Computed values

We ran r2SCAN+rVV10 on Ba<sub>5</sub>Bi<sub>3</sub> (P6<sub>3</sub>/mcm) and found that its electric field gradient V<sub>zz</sub> at Bi is 17.3 ×10²¹ V/m², its η<sub>Q</sub>(Bi) is 0.31, its absolute value of eQV_zz/h at the bismuth nucleus is 177 MHz and its position of the highest-frequency peak in the bismuth NQR spectrum is 29.3 MHz. When CaLa<sub>2</sub>MgO (P4/mmm) is calculated with r2SCAN+rVV10, the interband part of Im ε(ω) at a photon energy of 3 eV is 5.4 and the interband part of Im ε(ω) at a photon energy of 5 eV is 3.4. We ran r2SCAN meta-GGA on SrY2PdO6 (P21/c) and found that its V/N is 13.7 Å³ per atom. We ran r2SCAN meta-GGA on chalcopyrite ZnGeAs2 (I-42d) and found that its Zn 3d orbital occupancy per atom is 10, its centroid of the occupied Zn 3d PDOS (E<sub>VBM</sub> = 0) is -7.11 eV, its Ge 4s orbital occupancy per atom is 1.3, its centroid of the occupied Ge 4s PDOS (E<sub>VBM</sub> = 0) is -9.64 eV, its Ge 4p orbital occupancy per atom is 2.4 and its As 4s orbital occupancy per atom is 1.7. When Y5Pt2Ge5 (C2/m) is calculated with r2SCAN meta-GGA, the formation energy is -1.01 eV per atom. We ran r2SCAN+rVV10 on CuMnTe<sub>2</sub> (P-4m2) and found that its ħω_p (intraband, unscreened) is 3.62 eV, its lowest bare plasma energy over all polarisations is 3.36 eV, its lowest plasmon frequency is 1.61 eV, its transparency bandwidth above the plasmon resonance is 0.28 eV, its total solar absorptance of an opaque surface is 60 % and its T<sub>lum</sub> (film thickness 10 nm) is 68 %. When MgIrCl6 (C2) is calculated with r2SCAN+rVV10, the logarithmic volume derivative of the magnetic moment is 0.03 and the B is 20.7 GPa. When Pa<sub>2</sub>IBr<sub>8</sub> (C2/m) is calculated with r2SCAN+rVV10, the effective density of states for holes at T = 300 K is 8.1e+20 cm⁻³, the E(VB) − E(VB−1) in the spin channel of the valence-band maximum is 1.76 eV and the splitting between the highest spin-up and highest spin-down valence states is 1.80 eV. We ran r2SCAN meta-GGA on AgRhSnS<sub>4</sub> (Imma) and found that its bulk modulus is 87 GPa. We ran r2SCAN+rVV10 on Sr<sub>4</sub>LaTe<sub>5</sub> (I4/mmm) and found that its interband part of Im ε(ω) at a photon energy of 0.5 eV is 2.6, its interband part of Im ε(ω) at a photon energy of 0.75 eV is 6.5, its interband part of Im ε(ω) at a photon energy of 1 eV is 1.2, its interband part of Im ε(ω) at a photon energy of 1.25 eV is 2.1, its interband part of Im ε(ω) at a photon energy of 1.5 eV is 1.7 and its interband part of Im ε(ω) at a photon energy of 2 eV is 0.44. We ran r2SCAN meta-GGA on RbSrSiO<sub>3</sub>(OH) (P2<sub>1</sub>) and found that its V/N is 14.4 Å³ per atom. We ran r2SCAN meta-GGA on lanthanum monogermanide (LaGe) (Cmcm) and found that its plasma frequency ω<sub>p</sub> is 2.93 eV, its v<sub>F</sub>,rms is 3.76 ×10⁵ m/s, its ρλ is 22.3 ×10⁻¹⁶ Ω m², its smallest intraband plasma frequency is 2.46 eV, its max. plasma freq. is 3.26 eV and its resistivity × MFP along the best axis is 18.8 ×10⁻¹⁶ Ω m².